Calculated properties

compound  symmetry  system  theory  remark  result
originally bare cubic-phase TaN(100) in which 7.8 N per nm² were replaced by 2 O apiece  -  reaction N(surface) + O2(g) → 2 O(surface) + 1/2 N2(g), cell area 0.77 nm²  RPBE//r2SCAN+rVV10  not checked against measurements; a rebuilt layer, which a real surface needn't reach; r2SCAN+rVV10's magnetism here may be an artefact; the slab may be too thin; the starting surface has a lower form  ΔE$_r$ averaged over coverage from 0 to this value -6.43 eV
layer of F atoms adsorbed on the (110) surface of RhAl terminated by Al and Rh  -  10.6 F atoms per nm²  rev-vdW-DF2  this method missed its lab check on pure metals; the layer reconstructs the surface, and other reconstructions may be lower; metastable, as a structure with another adatom moved lies lower  mean adsorption energy per F atom, F taken from gaseous HF minus ½ H$_2$, negative if exothermic -0.90 eV
zinc-blende CdTe  F-43m  Mo on Cd's site, net spin 2 μB at charge +2 and 3 μB at charge +1  HSE06  -  (2+/+) level relative to the valence band maximum 0.42 eV; (2+/+) level's depth below the conduction band minimum 1.09 eV
Si$_{0.5}$Ge$_{0.5}$(100) surface with OH bound to the Si atom and H to the Ge atom of each dimer, on alternating sides of the row  -  N atom (in C8H26N4Sn; bonded to 2 C and Sn) of reacted Sn(NMe2)4 (turned into C8H26N4Sn (with H2 from the slab, on Ge)), adsorption density 0.82 nm⁻²  r2SCAN+rVV10  one random arrangement of the alloy; other products may be lower  bond length d(N-C) 1.44 Å; bond length d(N-Sn) 2.05 Å; z coordinate relative to the highest non-hydrogen atom of the slab without adsorbate 2.4 Å
ruthenium  P6$_3$/mmc  atomic I adsorbate on the (0001)-oriented surface, I adsorbed at the A-type step (close-packed, square microfacet) of unreconstructed (01$\bar{1}$9), steps alternating A/B, terraces 10.5 Å wide on average, 8.1 Å of step per I, coordinated to 2 Ru at the step edge, 2 at the step foot and 1 on the terrace  PBEsol  not checked against measurements  relative energy ΔE with respect to the most favorable terrace site -0.20 eV
tellurobismuthite (bismuth telluride)  -  Fe interstitial (Fe$_{\mathrm{i}}$), each chemical potential set to the energy per atom of the pure element  HSE06  a lower state may be missing; a hybrid suits this metal reservoir poorly; not checked against measurements  formation energy (E$_F$ = E$_g$/2) 0.26 eV; ground-state defect charge for E$_F$ − E$_V$ = E$_g$/2 2 e; defect formation energy at the valence band maximum (q = +2) -0.61 eV; defect formation energy at the valence band maximum (q = +1) 0.23 eV
a single Ta adatom on Nb(100)  -  -  transition-state theory on PBEsol with r2SCAN+rVV10's prefactor  the same calculation in r2SCAN+rVV10 missed its lab check on barriers  hopping rate per path in the easiest direction at 25 °C 0.00021 s⁻¹; hopping rate per path in the easiest direction at 100 °C 0.37 s⁻¹; hopping rate per path in the easiest direction at 250 °C 1900 s⁻¹; hopping rate per path in the easiest direction at 400 °C 210000 s⁻¹
clean (101)-oriented anatase-type TiO$_2$ surface  -  As atom (bonded to 3 H, and to Ti of the surface) of intact adsorbed AsH3, adsorption density 0.86 nm⁻²  r2SCAN ΔSCF on r2SCAN+rVV10 geometries  not checked against measurements  As 3d5/2 XPS peak shift in binding energy, referenced to As with 3 bonded H neighbours in AsH$_3$ vapour -0.43 eV; As 3d5/2 initial-state shift vs. As bound to 3 H in AsH$_3$(g) 1.11 eV; core-hole screening part of the As 3d5/2 CLS relative to As coordinated to 3 H in an isolated AsH$_3$ molecule -1.54 eV
zircon-type ZrSiO$_4$  -  Ba substitutional on Si (BaSi)  r2SCAN with HSE06 band edges + a polaron self-interaction correction  a charge may not be stable; such peaks were too low in GaN  E$_{em}$ (radiative e⁻ capture, initial charge -1) 2.29 eV
β-Si$_3$N$_4$(0001) slab with 6.0 NH$_2$ and 6.0 NH surface sites per nm²  -  reaction N-H* + SiH2(NMe2)2 → N-SiH2(NMe2)* + HNMe2 (first ligand exchange), simulation cell of area 1.50 nm²  HSE06-D3(BJ)//r2SCAN+rVV10  r2SCAN+rVV10 missed its lab check on barriers; a higher saddle may lie on the way  E(TS) − E(adsorbed reactants) 1.13 eV; transition state energy E$_{TS}$ referenced to the non-interacting reactants 0.53 eV; E(TS) − E(adsorbed products) 1.25 eV; overall activation energy (maximum energy increase from any state to any later state, including desorption) 1.13 eV
Si dangling bond (backed by three O) with added F near the interface of nitrided SiO2 on Si(110)  -  at a depth of 6.1 Å in amorphous SiO$_2$ from interface 1  HSE06  one site in one model  net spin magnetic moment in charge state 0 0.00 Bohr magnetons; minimum bond length at the F atom (F–Si bond), charge state 0 1.577 Å; IAO charge of the F atom, charge state 0 -0.54 e
encounter complex of AlH(CH$_3$)$_2$ and (CH$_3$)$_3$CNH$_2$ in the gas-phase protolysis yielding Al((CH$_3$)$_3$CNH)(CH$_3$)$_2$ and H$_2$  -  multiplicity: singlet  ωB97X-D3(BJ)  -  Al–H distance (bond broken in the reaction) 1.61 Å; Mayer bond order (MBO) of the Al–H bond cleaved during the reaction 0.93; H–N distance (bond broken in the reaction) 1.02 Å; Mayer bond order (MBO) of the H–N bond cleaved during the reaction 0.95; r_Al–N (bond formed during the reaction) 2.07 Å; Al-N MBO (bond formed on reaction) 0.49
HfO$_2$(001) (monoclinic, clean surface)  -  ordered monolayer of the thiol C6HF5S (R-SH → RS* + H*, R = pentafluorophenyl, H* on a surface anion), 3.79 molecules per square nanometre, with 2 in the computational cell  optB88-vdW on rev-vdW-DF2 geometries  this kind of calculation missed its lab check; such changes were mostly too negative; the surface may rebuild to a lower form  work function shift relative to the uncoated surface, from the vacuum potential step in the absence of band bending 0.54 eV
CHCCHCC* dissociation to CHCCCC* + H* on the RuAl(110) surface exposing both Al and Ru  -  -  harmonic transition-state theory on rev-vdW-DF2  this method missed its lab check on barriers  decadic logarithm of the forward rate coefficient in s⁻¹ at 200 °C -0.5; decadic logarithm of the forward rate coefficient in s⁻¹ at 300 °C 2.0; decadic logarithm of the forward rate coefficient in s⁻¹ at 400 °C 3.7; log10 k$_b$ (s⁻¹ per site, unit coverages) at 300 °C 6.4
4-atom Ta nanocluster on the (101) face of α-cristobalite SiO$_2$ carrying 2.4 Me3SiO groups/nm² and 2.4 OH groups/nm²  -  minimum-energy configuration found, non-reacted with the surface  HSE06+D3(BJ)//r2SCAN+rVV10  the same calculation in r2SCAN+rVV10 missed its lab check; may include a change of the surface itself; an atom lies within the surface; rests on an intact structure that is metastable against reacting with the surface  binding energy per atom relative to free atoms (positive = bound) 4.24 eV; energy to split into supported clusters of 2 and 2 atoms 5.20 eV
β-gallium(III) oxide  -  Li–Sn defect pair (LiGa–SnGa), lowest-energy structure taken separately for each charge  DD-r2SCAN  the supercell may bias an open shell's anisotropy; not checked against measurements  formation energy sensitivity to equibiaxial tensile strain in the (001) plane for the defect with charge 0, ∂E$_{form}$/∂ε -138 meV/%; slope of defect formation energy vs. axial tensile strain, uniaxial stress in the [100] direction, q = 0 -37 meV/%